diffusion of the N self-interstitial along the Σ13 (510)[001] symmetric tilt grain boundary in rock-salt TiN
functional: DFT (r2SCAN)
remark: not checked against measurements
segregation energy from the same defect in bulk TiN (negative if bound): -4.88 eV